Calculated properties

With r2SCAN+rVV10, we obtain for 55.6SnO₂-26.7ZnO-7Al₂O₃-10.7WO₃ glass (mol%) (remark: a learned potential made the glass) a density of 6.148 g/cm³, a Young's modulus of 111 GPa, a mean coordination of the cations of 5.32, a mean bond length of 2.001 Å and a formation energy of -1.95 eV/atom.